r2SCAN meta-GGA predicts that Cu3GeBr2F6 in C2/m has a magnetic moment on the bromine atom of 0.05 μB.
r²SCAN+SOC predicts that NaYVO₄F in C2/m, #12 has a r2SCAN band gap with spin-orbit coupling of 3.97 eV.
r2SCAN meta-GGA gives scandium gallium sulfide (Sc₄GaS₃) in I4/mmm, #139 a ħω_p (intraband, unscreened) of 3.38 eV, a minimum unscreened plasma energy over polarizations of 3.13 eV, a ħω of the lowest plasmon of 12.31 eV, a solar energy absorption of an opaque layer of 52 %, a visible light transmission (VLT) through a 10 nm film of 39 % and an energy width ΔE of the hyperbolic window of 0.00 eV.
r²SCAN+rVV10 gives Ba2GaGeAs in P21/m an elastic stiffness C44 of 22.1 GPa, an elastic stiffness C55 of 8.1 GPa, an elastic stiffness C66 of 13.1 GPa, an elastic stiffness C15 of -7.5 GPa, an elastic stiffness C25 of -2.0 GPa and an elastic stiffness C35 of 6.0 GPa.
r2SCAN meta-GGA gives AgTaF6 in P-31c an effective mass of electrons of 4.50 mₑ.
r2SCAN meta-GGA predicts that rubidium potassium chromium oxide (RbKCrO₄) in P2₁/m, #11 has a calculated bandgap of 3.4 eV.
HSE06 hybrid DFT predicts that lanthanum lead selenide (La₂PbSe) in I4₁/amd, #141 has a calculated electronic band gap E_g with SOC included of 0.00 eV.
r²SCAN+rVV10 gives Fr2HgCl2F2 in I4/mmm an EFG V_zz (Fr) of 10.7 ×10²¹ V/m², a Fr quadrupolar asymmetry parameter η_Q of 0.00, an EFG V_zz (Cl) of 15.2 ×10²¹ V/m², a Cl quadrupolar asymmetry parameter η_Q of 0.00, a Cl quadrupolar coupling magnitude of 30.0 MHz and a highest Cl NQR frequency of 15.0 MHz.
r2SCAN meta-GGA gives MgZr₃Ir₄ intermetallic in R-3m, #166 an average Mg Bader charge of 1.61 e, an average Zr Bader charge of 1.79 e and an average Ir Bader charge of -1.75 e.
r2SCAN meta-GGA gives CaYPd₄Al₂ intermetallic in P-6m2, #187 a ⟨V_Bader⟩(Ca) of 13.7 Å³, a ⟨V_Bader⟩(Y) of 15.1 Å³, a ⟨V_Bader⟩(Pd) of 25.7 Å³ and a ⟨V_Bader⟩(Al) of 10.6 Å³.
r²SCAN+U shifted to the HSE06 gap predicts that thallium cadmium molybdenum fluoride (TlCdMoF₆) in P-31c, #163 has an E_onset (direct absorption, α = 1/μm) of 3.82 eV, a calculated optical absorption onset relative to E_g of 0.42 eV, an E_onset (direct absorption, α = 10/μm) of 5.35 eV, a coefficient of direct absorption for 589 nm light of 0.00 per μm and a photovoltaic efficiency limit of a 0.5 μm film from direct optical transitions of 0.2 %.
r²SCAN+U predicts that SrCoSeO₆ in C2, #5 has a J_s of 0.11 T.